DFT results

Bi<sub>2</sub>Te<sub>3</sub>, isolated sheet by DFT-r2SCAN (remark: doubtful: it includes the strain energy of another functional's geometry) → ΔE<sub>f</sub> -0.25 eV atom⁻¹
In<sub>2</sub>AlGaO<sub>6</sub> (P-6m2) by DFT-PBEsol → ΔE<sub>f</sub> -2.10 eV atom⁻¹
MoReS<sub>4</sub> (P-6m2) by rVV10 → ΔE<sub>f</sub> -0.65 eV atom⁻¹
Na<sub>2</sub>VSi<sub>3</sub>O<sub>9</sub> (R3) by PBE+U → ΔE<sub>f</sub> -2.87 eV atom⁻¹